1. amorphous In-Ga-Zn oxide (In:Ga:Zn = 3:1:2), O atom (bonded to 2 In and 2 Zn; 3.32 Å from the defect) at an O vacancy holding one H (charge +1; as H on metal; the missing O was bonded to 3 In and 1 Ga; nearest metals In at 2.0 Å, In at 2.2 Å, In at 2.3 Å, Ga at 2.8 Å and Zn at 3.2 Å): HSE06 on r2SCAN geometries (remark: such values missed their lab check; a learned potential made the glass; the sign means little, as η is near 1) ¹⁷O NMR quadrupolar coupling parameter C_Q 2.74 MHz
2. amorphous In-Ga-Zn-O (In:Ga:Zn = 1:2:1), O atom (bonded to 3 Ga at 1.83 to 1.95 Å), pristine, quenched model 2: r2SCAN (remark: such values missed their lab check; a learned potential made the glass) ¹⁷O NMR quadrupolar coupling parameter C_Q 4.99 MHz, EFG asymmetry parameter η 0.29
3. amorphous form of InGaZnO4, O atom (bonded to 1 In, 1 Ga and 2 Zn; 2.71 Å from the defect) at interstitial H (charge -1; as H on metal; nearest metals In at 1.7 Å, Ga at 2.4 Å, In at 2.6 Å, In at 3.1 Å and In at 3.2 Å): LAK on r2SCAN geometries (remark: such values missed their lab check; a learned potential made the glass; usually not the lowest form at this charge) ¹⁷O NMR quadrupolar coupling parameter C_Q 1.68 MHz
4. amorphous In-Ga-Zn oxide (In:Ga:Zn = 5:1:6), O atom (neighbours Zn at 1.95 Å (which has 4 O), Zn at 2.03 Å (4 O), Zn at 2.10 Å (4 O), In at 2.12 Å (4 O); 2.12 Å from the defect) at an O vacancy (charge +2; the missing O was bonded to 2 In and 2 Zn; nearest metals Zn at 2.0 Å, Zn at 2.4 Å, In at 2.4 Å, In at 2.7 Å and Zn at 3.0 Å): HSE06 on r2SCAN geometries (remark: such values missed their lab check; a learned potential made the glass) ¹⁷O NMR quadrupolar coupling parameter C_Q -1.70 MHz, EFG asymmetry parameter η 0.14
5. amorphous indium zinc oxide with an atomic In:Zn ratio of 1:2, O atom (bonded to 2 In and 2 Zn at 2.01 to 2.13 Å), pristine, quenched model 1: LAK on r2SCAN geometries (remark: such values missed their lab check; a learned potential made the glass) ¹⁷O NMR quadrupolar coupling parameter C_Q -3.37 MHz
6. amorphous In-Ga-Zn-O (In:Ga:Zn = 2:1:1), O atom (bonded to 4 In; 3.88 Å from the defect) at interstitial H (charge -1; as a hydroxyl; nearest metals In at 2.5 Å, Zn at 2.5 Å, In at 2.6 Å, In at 2.6 Å and Zn at 2.7 Å): r2SCAN (remark: such values missed their lab check; a learned potential made the glass; metals trap two of the electrons, and in HSE06 such forms are almost never as stable as charge +1) ¹⁷O NMR quadrupolar coupling parameter C_Q -1.93 MHz, EFG asymmetry parameter η 0.22
7. amorphous In-Ga-Zn-O (In:Ga:Zn = 5:1:3), O atom (bonded to 2 In, 1 Ga and 1 Zn; 2.79 Å from the defect) at an O vacancy (charge +2; the missing O was bonded to 2 In and 1 Zn; nearest metals Zn at 2.0 Å, In at 2.4 Å, In at 2.5 Å, In at 3.4 Å and In at 3.5 Å): LAK on r2SCAN geometries (remark: such values missed their lab check; a learned potential made the glass) ¹⁷O NMR quadrupolar coupling parameter C_Q 3.56 MHz
8. amorphous In-Ga-Zn oxide (In:Ga:Zn = 10:1:1), O atom (of a hydroxyl; neighbours In at 2.19 Å (which has 6 O), In at 2.19 Å (7 O), In at 2.40 Å (6 O); H at 0.971 Å; 0.97 Å from the defect) at interstitial H (charge -1; as a hydroxyl; nearest metals Ga at 2.4 Å, In at 2.4 Å, Zn at 2.6 Å, In at 2.8 Å and In at 3.1 Å): HSE06 on r2SCAN geometries (remark: such values missed their lab check; a learned potential made the glass; metals trap two of the electrons, and in HSE06 such forms are almost never as stable as charge +1; includes a lasting rearrangement of the glass) ¹⁷O NMR quadrupolar coupling parameter C_Q -6.29 MHz, EFG asymmetry parameter η 0.20
9. amorphous In-Ga-Zn-O (In:Ga:Zn = 1:3:6), O atom (neighbours Zn at 1.97 Å (which has 4 O), Zn at 2.00 Å (4 O), In at 2.03 Å (5 O); 2.81 Å from the defect) at an O vacancy (charge 0; the missing O was bonded to 1 In, 2 Ga and 1 Zn; nearest metals Ga at 1.6 Å, Ga at 1.7 Å, Zn at 1.8 Å, In at 2.8 Å and Ga at 3.2 Å): LAK on r2SCAN geometries (remark: such values missed their lab check; a learned potential made the glass) ¹⁷O NMR quadrupolar coupling parameter C_Q 5.19 MHz, EFG asymmetry parameter η 0.26
10. amorphous gallium zinc oxide with an atomic Ga:Zn ratio of 2:1, O atom (bonded to 3 Ga; 3.08 Å from the defect) at an O vacancy holding one H (charge +1; as H on metal; the missing O was bonded to 3 Ga; nearest metals Ga at 1.8 Å, Ga at 2.0 Å, Ga at 2.3 Å, Ga at 3.3 Å and Zn at 3.4 Å): r2SCAN (remark: such values missed their lab check; a learned potential made the glass; the sign means little, as η is near 1) ¹⁷O NMR quadrupolar coupling parameter C_Q 4.75 MHz, EFG asymmetry parameter η 0.93
11. amorphous indium gallium oxide with an atomic In:Ga ratio of 1:2, O atom (bonded to 3 Ga at 1.85 to 1.93 Å), pristine, quenched model 2: r2SCAN (remark: such values missed their lab check; a learned potential made the glass) ¹⁷O NMR quadrupolar coupling parameter C_Q 4.74 MHz, EFG asymmetry parameter η 0.39
12. amorphous indium zinc oxide with an atomic In:Zn ratio of 1:3, O atom (bonded to 1 In and 3 Zn; 3.01 Å from the defect) at an O vacancy (charge 0; the missing O was bonded to 1 In and 3 Zn; nearest metals Zn at 1.7 Å, In at 1.9 Å, Zn at 1.9 Å, Zn at 2.2 Å and Zn at 3.0 Å): LAK on r2SCAN geometries (remark: such values missed their lab check; a learned potential made the glass; it may ionize in a larger cell; the sign means little, as η is near 1) ¹⁷O NMR quadrupolar coupling parameter C_Q 2.08 MHz
13. amorphous In-Ga-Zn-O (In:Ga:Zn = 1:3:2), O atom (bonded to 2 Ga and 1 Zn; 2.33 Å from the defect) at interstitial H (charge -1; as H on metal; nearest metals Ga at 1.5 Å, Zn at 2.6 Å, Ga at 3.0 Å, Ga at 3.0 Å and Ga at 3.1 Å): LAK on r2SCAN geometries (remark: such values missed their lab check; a learned potential made the glass; usually not the lowest form at this charge) ¹⁷O NMR quadrupolar coupling parameter C_Q 5.73 MHz
14. amorphous form of In2O3, O atom (bonded to 4 In; to 3 In without the defect; 3.33 Å from the defect) at an O vacancy (charge 0; the missing O was bonded to 3 In; nearest metals In at 1.8 Å, In at 1.8 Å, In at 2.5 Å, In at 3.4 Å and In at 3.7 Å): HSE06 on r2SCAN geometries (remark: such values missed their lab check; a learned potential made the glass) ¹⁷O NMR quadrupolar coupling parameter C_Q 3.85 MHz
15. amorphous In-Ga-Zn oxide (In:Ga:Zn = 2:1:2), O atom (bonded to 2 In and 2 Zn at 2.06 to 2.23 Å), defect-free, quenched sample 3: HSE06 on r2SCAN geometries (remark: such values missed their lab check; a learned potential made the glass) ¹⁷O NMR quadrupolar coupling parameter C_Q 2.85 MHz
16. amorphous form of Ga2O3, O atom (bonded to 4 Ga at 1.90 to 2.01 Å), pristine, quenched model 2: r2SCAN (remark: such values missed their lab check; a learned potential made the glass) ¹⁷O NMR quadrupolar coupling parameter C_Q -0.74 MHz, EFG asymmetry parameter η 0.80